First-principles data

Q: What does r²SCAN give for polar orthorhombic ZrO2 (space group 29) with a cation-site Ti fraction of 12.5% (one Zr28Ti4O64 quasi-random supercell as a single-domain (111) film, equibiaxial strain of -2%, Voigt axes set with 1 on the long axis and 3 on the polarization vector counted from the fluorite structure) (remark: not checked against measurements)?
A: The piezoelectric constant e33 is -2.49 C/m², the piezoelectric constant e31 is -3.03 C/m², the piezoelectric constant e32 is -2.82 C/m², the piezoelectric constant e15 is -0.47 C/m² and the piezoelectric constant e24 is 0.86 C/m².

Q: What does DD-PBE0 on HSE06 geometries give for C on N's site next to C on Si's site in β-Si3N4 (space group P63/m) (charge 0, spin 1/2, on the N site with 3 Si at a mean 1.73 Å, about Cs symmetry, nucleus: N with 3 Si at 1.73 to 1.74 Å, 2.93 Å from the atom with the most spin, mean of 2 alike)?
A: The isotropic ¹⁴N hyperfine coupling a is 1.78 MHz, the axial ¹⁴N hyperfine coupling b (A∥ = a + 2b) is 0.73 MHz, the quadrupole coupling eQVzz/h of ¹⁴N is -2.32 MHz and the net spin on the atom (in its Voronoi cell) is 0.011 electrons.

Q: What does B2GP-PLYP-D3(BJ)//ωB97X-D3(BJ) give for the gas-phase dissociative electron attachment e⁻ + Zn(OH)(iPr-amd) → Zn(iPr-amd) + OH⁻ (iPr-amd: N,N'-diisopropylacetamidinato) (remark: not checked against measurements)?
A: The thermochemical threshold energy at 0 K is 2.54 eV.

Task: estimate the RPBE//rev-vdW-DF2 result for CH3CH2CH2CH3* dissociation to CH3CH2CH2CH2* + H* on the Al3Sc(111) surface exposing both Al and Sc (remark: the reactant is unbound in this method, so this means little).
Answer: activation barrier from the adsorbed reactant 1.56 eV

Task: estimate the r²SCAN result for an Ir vacancy at the (111) unstable stacking fault along the 1/6[11-2] slip path in Ir (space group Fm-3m) (remark: not checked against measurements).
Answer: segregation energy (on the site nearest the fault plane, negative if bound) -0.129 eV

Task: estimate the PBEsol on rescaled r2SCAN geometries (VASP) result for one Pb atom replacing one Si atom at the (5,3)-type triple Shockley SF on (0001) in SiC (space group P63mc) (4H polytype, Zhdanov notation read toward the Si face, charge state 0, relative to the same defect at the bulk h site) (remark: not checked against measurements).
Answer: site energy (0.9 Å from the fault's middle towards the anion face, in cubic stacking) 0.044 eV and site energy (1.6 Å from the fault's middle towards the cation face, in hexagonal stacking) -0.008 eV

Q: What does ωB97M-V//ωB97X-D3(BJ) give for the gas-phase dissociation IrCp(CO)(SMe2)⁺ → IrCp(CO)⁺ + Me2S (remark: not checked against measurements)?
A: The dissociation energy at 0 K is 2.71 eV.

Task: estimate the r²SCAN result for interstitial Zn in MgO (space group Fm-3m) (remark: the spin is unsure; a lower state may be missing).
Answer: unpaired electrons (charge +2) 0.0, unpaired electrons (charge +1) 1, unpaired electrons (charge 0) 0.0 and local moment on the Zn atom (charge +1, in its PAW sphere) 0.29 μB